First-principles data

formula  system  functional  remark  result
elementary step Al(acac)(CH3)2* → Al(acac)(CH3)* + CH3* on the ruthenium (10-11) surface  acac: acetylacetonate  optB88-vdW//rev-vdW-DF2  the same calculation in rev-vdW-DF2 missed its lab check  activation barrier from the adsorbed reactant 0.11 eV; energy of the transition state relative to the gas-phase reactant -2.79 eV
reaction Ir(C2H4)2(acac)* → Ir(CH3C(O)CC(CH3)O)(C2H4)2* + H* on Ir(111) precovered with 5.6 NH per nm²  1.61 nm² cell, acac: acetylacetonate  RPBE//rev-vdW-DF2  the layer has a lower arrangement that the search missed; the layer rearranges into a higher form than its reference, and a lower one may exist; the search may have missed a lower arrangement of the layer; the reactant is unbound in this method, so this means little  activation barrier from the adsorbed reactant 1.14 eV
dissociation step *CHCCHCH(O)CC → *CHCCHCHO + *C2 on the (100) facet of Rh  -  optB88-vdW//rev-vdW-DF2  the same calculation in rev-vdW-DF2 missed its lab check; the saddle has no imaginary mode on a rigid slab  activation barrier from the adsorbed reactant 0.89 eV
CHC(C)NH2(a) → CHC(C)NH(a) + H(a) on CoSi2(110)-Co/Si  -  r2SCAN+rVV10//rev-vdW-DF2  the same calculation in rev-vdW-DF2 missed its lab check  activation barrier from the adsorbed reactant 0.67 eV
reaction MoHCp(CO)3* → MoCp(CO)3* + H* on Mo(110) precovered with 11.4 O per nm²  surface cell area 1.75 nm²  rev-vdW-DF2  this method missed its lab check on clean surfaces' barriers; a bond is so stretched that an adsorbate may be little more than its pieces; it may split as it lands; the layer has a lower arrangement that the search missed  activation barrier from the adsorbed reactant 0.64 eV
reaction Ni(iPr-amd)2* → Ni(iPr-amd)* + iPr-amd* on Al/Ni-terminated NiAl(110) precovered with 12.2 Al per nm²  1.64 nm² cell, iPr-amd: N,N'-diisopropylacetamidinate  r2SCAN+rVV10//rev-vdW-DF2  the same calculation in rev-vdW-DF2 missed its lab check on clean surfaces' barriers; the surface itself rearranges; the saddle has no imaginary mode on a rigid slab  activation barrier from the adsorbed reactant 0.34 eV